## LaInAlSn (space group Pmmm)
SCAN+rVV10 results
remark: doubtful
D(E) averaged from about 0.2 eV below to about 0.2 eV above E_F: 0.579 states/eV per atom
mean magnitude of the group velocity on the Fermi surface: 5.855 10⁵ m/s

## In4NP3 (space group R3m), +1% biaxial strain in the (0001) plane
BLYP results
remark: doubtful: the average over energy may be far from the value at the Fermi level itself, and can even change the other way
D(E) averaged from about 0.2 eV below to about 0.2 eV above E_F: 0.058 states/eV per atom

## Al₂ZnNiIr₂Zr₃ (space group Amm2), with the lattice vectors of Ti₃Ir₂NiZnAl₂
DFT-PBEsol results
D(E) averaged from about 0.2 eV below to about 0.2 eV above E_F: 0.541 states/eV per atom

## IrMnTaTi (space group F4̄3m)
TPSS results
D(E) averaged from about 0.2 eV below to about 0.2 eV above E_F: 1.052 states/eV per atom
mean magnitude of the group velocity on the Fermi surface: 2.745 10⁵ m/s
largest atomic spin magnetic moment: 0.008 μ_B

## TiTa₂Mg₂ (space group I4/mmm)
WC results
D(E) averaged from about 0.2 eV below to about 0.2 eV above E_F: 0.937 states/eV per atom

## plutonium trichloride (PuCl₃) (space group P6₃/m), +4.5% biaxial strain in (0001), no Poisson relaxation
PBEsol+SOC results
remark: doubtful
D(E) averaged from about 0.2 eV below to about 0.2 eV above E_F: 2.073 states/eV per atom

## Ta2Ru (space group I4/mmm)
DFT-r2SCAN results
D(E) averaged from about 0.2 eV below to about 0.2 eV above E_F: 0.869 states/eV per atom
mean magnitude of the group velocity on the Fermi surface: 3.851 10⁵ m/s
intraband plasma frequency ω_p (isotropic average): 5.725 eV
intraband plasma frequency ω_p (E ∥ ab): 6.130 eV
bare c-axis plasma frequency ω_p,c: 4.814 eV
product of resistivity and electron mean free path, averaged over directions: 8.649 10⁻¹⁶ Ω m²

## LaMg₂S₃ (space group P3̄m1)
LDA (VWN) results
D(E) averaged from about 0.2 eV below to about 0.2 eV above E_F: 0.310 states/eV per atom

## Be₃Hg₂S₃Te₂ (space group R3m)
r²SCAN+D3(BJ)-ATM results
D(E) averaged from about 0.2 eV below to about 0.2 eV above E_F: 0.049 states/eV per atom

## AuY₂Mg (space group P4/mmm)
DFT-HSE06 results
D(E) averaged from about 0.2 eV below to about 0.2 eV above E_F: 0.587 states/eV per atom
mean magnitude of the group velocity on the Fermi surface: 4.728 10⁵ m/s
modulus of rigidity (Hill average): 33.79 GPa
E_VRH: 85.30 GPa
c11: 103.3 GPa
c12: 50.60 GPa

## Zn₂Cu₂LaBa (space group P3̄m1)
DFT-PBEsol results
D(E) averaged from about 0.2 eV below to about 0.2 eV above E_F: 0.666 states/eV per atom
modulus of rigidity (Hill average): 12.85 GPa
E_VRH: 35.46 GPa
c11: 74.12 GPa
c12: 47.44 GPa
c13: 42.50 GPa

## PdPtSi (space group F4̄3m)
DFT-HSE06 results
D(E) averaged from about 0.2 eV below to about 0.2 eV above E_F: 0.363 states/eV per atom
mean magnitude of the group velocity on the Fermi surface: 7.896 10⁵ m/s

## BaMgHg2Al2 (space group P-3m1), on the lattice of BaMgAu2Al2
r²SCAN+SOC results
D(E) averaged from about 0.2 eV below to about 0.2 eV above E_F: 0.391 states/eV per atom

## TiTaGe (space group P6̄2m), with the lattice vectors of ZrTiGe
DFT-HSE06 results
remark: doubtful: the average over energy may be far from the value at the Fermi level itself, and can even change the other way
D(E) averaged from about 0.2 eV below to about 0.2 eV above E_F: 0.481 states/eV per atom

## MoNbSi₄ (space group C2/m), at 4.5 GPa
AM05 results
D(E) averaged from about 0.2 eV below to about 0.2 eV above E_F: 0.278 states/eV per atom

## AlInBSb₃ (space group P3m1)
DFT (LDA) results
D(E) averaged from about 0.2 eV below to about 0.2 eV above E_F: 0.092 states/eV per atom
modulus of rigidity (Hill average): 30.19 GPa
E_VRH: 77.40 GPa
c11: 92.69 GPa
c12: 37.04 GPa
c13: 34.95 GPa

## RhNb₂Si₂ (space group P4/mbm)
OFR2 results
D(E) averaged from about 0.2 eV below to about 0.2 eV above E_F: 0.627 states/eV per atom

## SnSc₂Sb (space group R3̄m)
HISS results
D(E) averaged from about 0.2 eV below to about 0.2 eV above E_F: 0.341 states/eV per atom
mean magnitude of the group velocity on the Fermi surface: 6.701 10⁵ m/s
modulus of rigidity (Hill average): 23.16 GPa
E_VRH: 62.44 GPa
c11: 91.68 GPa
c12: 49.59 GPa

## WHg₃N₄ (space group I4̄2m)
DFT (LDA) results
D(E) averaged from about 0.2 eV below to about 0.2 eV above E_F: 0.144 states/eV per atom

## RuNb₃TaN₅ (space group P3m1)
DFT-PBEsol results
D(E) averaged from about 0.2 eV below to about 0.2 eV above E_F: 0.421 states/eV per atom

## AuCu₄Lu (space group F4̄3m)
mBEEF results
D(E) averaged from about 0.2 eV below to about 0.2 eV above E_F: 0.538 states/eV per atom

## ZnBaSi (space group P6₃/mmc)
PBEsol+SOC results
D(E) averaged from about 0.2 eV below to about 0.2 eV above E_F: 0.344 states/eV per atom

## ordered Sr₀.₅Ca₀.₅AuZn (space group P3̄m1)
DFT-r2SCAN results
D(E) averaged from about 0.2 eV below to about 0.2 eV above E_F: 0.554 states/eV per atom
intraband plasma frequency ω_p (isotropic average): 5.391 eV
intraband plasma frequency ω_p (E ∥ ab): 6.269 eV
bare c-axis plasma frequency ω_p,c: 2.933 eV
product of resistivity and electron mean free path, averaged over directions: 13.47 10⁻¹⁶ Ω m²
product of resistivity and electron mean free path in the ab plane: 10.18 10⁻¹⁶ Ω m²

## SnCoFeCr (space group F4̄3m)
DFT-PBEsol results
remark: doubtful
D(E) averaged from about 0.2 eV below to about 0.2 eV above E_F: 1.428 states/eV per atom
mean magnitude of the group velocity on the Fermi surface: 1.154 10⁵ m/s
modulus of rigidity (Hill average): 59.97 GPa
E_VRH: 160.8 GPa
c11: 215.4 GPa
c12: 144.3 GPa

## Au₂Ca (space group Imma), with the lattice vectors of CaZn₂
DFT-PBEsol results
D(E) averaged from about 0.2 eV below to about 0.2 eV above E_F: 0.349 states/eV per atom
intraband plasma frequency ω_p (isotropic average): 5.334 eV
product of resistivity and electron mean free path, averaged over directions: 14.36 10⁻¹⁶ Ω m²

## Pd₇Ti (space group Fm3̄m), +3% biaxial strain in (001), no Poisson relaxation
r²SCAN+SOC results
D(E) averaged from about 0.2 eV below to about 0.2 eV above E_F: 1.024 states/eV per atom
strain energy E_s: 30.38 meV/atom
avg. in-plane stress (+ = tension): 10.08 GPa

## ordered Sr₀.₅Ca₀.₅IrSi (space group P4mm)
rev-vdW-DF2 results
D(E) averaged from about 0.2 eV below to about 0.2 eV above E_F: 0.564 states/eV per atom

## CaMg2Pt2 (space group I4/mmm), on the lattice of CaMg2Au2
SCAN results
D(E) averaged from about 0.2 eV below to about 0.2 eV above E_F: 0.351 states/eV per atom

## Al₂Au₂Sr (space group I4/mmm)
TPSS results
D(E) averaged from about 0.2 eV below to about 0.2 eV above E_F: 0.496 states/eV per atom

## In₃B₂As₄Sb (space group R3m)
PBEsol+D3(BJ)-ATM results
remark: doubtful
D(E) averaged from about 0.2 eV below to about 0.2 eV above E_F: 0.130 states/eV per atom

## AlCuRu (space group Cmcm)
DFT-PBEsol results
D(E) averaged from about 0.2 eV below to about 0.2 eV above E_F: 0.782 states/eV per atom

## MgZr2Cu (space group P4mm)
MS-B86bl results
D(E) averaged from about 0.2 eV below to about 0.2 eV above E_F: 0.585 states/eV per atom
mean magnitude of the group velocity on the Fermi surface: 3.787 10⁵ m/s